Computed values

WPd6Pt2 in C2/m | r2SCAN meta-GGA | calculated electronic band gap E$_g$ with SOC included 0.00 eV
triclinic Ag$_5$Br$_2$F$_5$ in No. 2 | r2SCAN meta-GGA | Bader partial charge averaged over Ag sites 0.84 e | Bader partial charge averaged over Br sites -0.33 e | Bader partial charge averaged over F sites -0.71 e
La2NTe in Cccm | HSE06 hybrid DFT | calculated bandgap 0.42 eV
sylvanite AgAuTe$_4$ | r2SCAN+rVV10 | 4d-projected electron count per Ag site in the occupied bands 9.8 | centroid of the occupied Ag 4d PDOS (E$_F$ = 0) -4.41 eV | 5d-projected electron count per Au site in the occupied bands 9.5 | centroid of the occupied Au 5d PDOS (E$_F$ = 0) -5.08 eV | 5s-projected electron count per Te site in the occupied bands 1.9 | centroid of the occupied Te 5s PDOS (E$_F$ = 0) -11.60 eV
rhombohedral BaAl$_2$As$_2$O$_7$ in No. 155 | r2SCAN meta-GGA | shear modulus 25.5 GPa | Young's modulus 68.2 GPa | negative ratio of transverse to axial strain 0.34 | calculated density 3.83 g cm⁻³ | bulk modulus −V(∂P/∂V) 66.5 GPa | universal elastic anisotropy index 1.6
trigonal Bi$_2$Sn$_5$S$_8$ in No. 164 | r2SCAN+rVV10 | 3p-projected electron count per S site in the occupied bands 4.6 | centroid of the occupied S 3p PDOS (E$_F$ = 0) -3.74 eV
orthorhombic SrRu$_2$Ga$_5$ in No. 71 | r2SCAN meta-GGA | Drude plasma energy ħΩ_p 3.88 eV | Fermi-surface rms average of v$_F$ 4.59 ×10⁵ m/s | product of electrical resistivity ρ and carrier mean free path λ 16.6 ×10⁻¹⁶ Ω m² | minimum plasma energy ħω_p 3.02 eV | Drude plasma energy (maximum over directions) 4.82 eV | ρλ along the most favorable axis 10.9 ×10⁻¹⁶ Ω m²
rhombohedral Re$_6$P$_{13}$ in No. 148 | r2SCAN meta-GGA | Drude plasma energy ħΩ_p 1.38 eV | Fermi-surface rms average of v$_F$ 1.66 ×10⁵ m/s | product of electrical resistivity ρ and carrier mean free path λ 46.7 ×10⁻¹⁶ Ω m² | minimum plasma energy ħω_p 0.71 eV | Drude plasma energy (maximum over directions) 2.17 eV | ρλ along the most favorable axis 19.1 ×10⁻¹⁶ Ω m²
Rh4Pt2In2B in I4/mmm | r2SCAN meta-GGA | EFG tensor eigenvalue V$_{zz}$ for Rh -2.52 ×10²¹ V/m² | η$_Q$(Rh) 0.86 | EFG tensor eigenvalue V$_{zz}$ for In -2.06 ×10²¹ V/m² | η$_Q$(In) 0.00 | magnitude of the In quadrupole coupling constant 38.4 MHz | maximum indium nuclear quadrupole resonance (NQR) frequency 6.40 MHz
triclinic SrSb$_2$F$_{12}$ in No. 2 | r2SCAN+rVV10 | m*$_{DOS}$,h 19 m₀ | valence band effective density of states N$_v$ at room temperature 2.1e+21 cm^-3 | ΔE(VB1–VB2) 0.00 eV
Sc2HfRh3 in P4/mmm | r2SCAN meta-GGA | interband ε$_2$ at 0.5 eV 58 | interband ε$_2$ at 0.75 eV 27 | interband ε$_2$ at 1 eV 16 | interband ε$_2$ at 1.25 eV 16 | interband ε$_2$ at 1.5 eV 15 | interband ε$_2$ at 2 eV 9.5
monoclinic Sr$_2$WMoO$_6$ in No. 14 | r2SCAN+U | net magnetic moment μ 0.00 μB per atom
orthorhombic Sr$_4$AlRuO$_8$ in No. 65 | r2SCAN meta-GGA | VB1–VB2 splitting in the spin channel of the VBM 0.00 eV
orthorhombic Ca$_2$Au$_3$In$_4$ in No. 62 | r2SCAN meta-GGA | 44 component of the elastic stiffness tensor in Voigt notation 32.0 GPa | 55 component of the elastic stiffness tensor in Voigt notation 18.8 GPa | 66 component of the elastic stiffness tensor in Voigt notation 29.7 GPa
rhombohedral CaY$_3$Au$_4$ in No. 166 | r2SCAN meta-GGA | hyperbolic bandwidth 0.00 eV | average interband dielectric loss factor ε″ over the 800–2500 nm band 26
LaPd3Ga4 in P4/mmm | r2SCAN meta-GGA | hyperbolic bandwidth 0.00 eV | average interband dielectric loss factor ε″ over the 800–2500 nm band 35
MnNiAs in Pnma | r2SCAN meta-GGA | 3d-projected electron count per Mn site in the occupied bands 5.5 | centroid of the occupied Mn 3d PDOS (E$_F$ = 0) -3.51 eV | 3d-projected electron count per Ni site in the occupied bands 8.9 | centroid of the occupied Ni 3d PDOS (E$_F$ = 0) -2.43 eV | 4s-projected electron count per As site in the occupied bands 1.7 | centroid of the occupied As 4s PDOS (E$_F$ = 0) -12.68 eV
orthorhombic RbTl$_2$F$_3$ in No. 26 | r2SCAN+rVV10 shifted to the HSE06 gap | index of refraction for a-polarized light (589 nm) 2.13 | RI at 589 nm (along b) 2.04 | refractive index n in the crystallographic c direction at λ = 589 nm 2.03
tetragonal Y$_2$MnAg in No. 123 | r2SCAN meta-GGA | reflectivity (450 nm) 35 % | reflectivity (550 nm) 41 % | reflectivity (633 nm) 55 % | reflectivity (650 nm) 58 %
monoclinic Y$_4$SbAsSe$_2$ in No. 10 | r2SCAN+rVV10 | ⟨V$_{Bader}$⟩(Y) 16.1 Å3 | ⟨V$_{Bader}$⟩(Sb) 38.9 Å3 | ⟨V$_{Bader}$⟩(As) 33.8 Å3 | ⟨V$_{Bader}$⟩(Se) 32.8 Å3
rhombohedral Ce$_2$Fe$_{17}$N$_3$ in No. 166 | r2SCAN meta-GGA | Bader partial charge averaged over Ce sites 1.61 e | Bader partial charge averaged over Fe sites 0.08 e | Bader partial charge averaged over N sites -1.50 e
monoclinic Sc$_6$ZnAl$_3$ in No. 11 | r2SCAN meta-GGA | B$_0$ 74 GPa
tetragonal Mg$_2$Ir$_5$PtB$_2$ in No. 127 | r2SCAN meta-GGA | ⟨V$_{Bader}$⟩(Mg) 5.3 Å3 | ⟨V$_{Bader}$⟩(Ir) 19.0 Å3 | ⟨V$_{Bader}$⟩(Pt) 16.1 Å3 | ⟨V$_{Bader}$⟩(B) 6.2 Å3
monoclinic NaSr$_2$AlAs$_3$ in No. 12 | r2SCAN+rVV10 shifted to the HSE06 gap | calculated excess of the optical onset over the energy gap 1.04 eV | direct absorption edge (α = 10 μm⁻¹) 2.68 eV | α at 589 nm (direct transitions only) 3.4 per μm | theoretical maximum power conversion efficiency of a 0.5 μm thick solar cell from direct absorption 9.3 %